Calculated properties

Formula, System, Method, Remark, XPS chemical shift of Se 3d5/2 vs. Se bonded to 2 H in H₂Se(g) (adsorbate-free surface work function added) [eV], "Initial-state Se 3d5/2 binding energy shift (vs. Se bound to 2 H in gaseous H₂Se, work function of the adsorbate-free surface added) [eV]", "Final-state (FS) term of the Se 3d5/2 CLS (ref. Se bound to 2 H in H₂Se gas, adsorbate-free surface WF added) [eV]"
clean Co(0001) surface, "Se atom (bonded to 3 Co of the surface) of reacted H2Se (split into Se (on Co) and 2 × H (on Co)), coverage 1.19 per nm²", r2SCAN ΔSCF on r2SCAN+rVV10 geometries, not checked against measurements; other products may be lower, -4.03, 0.38, -4.41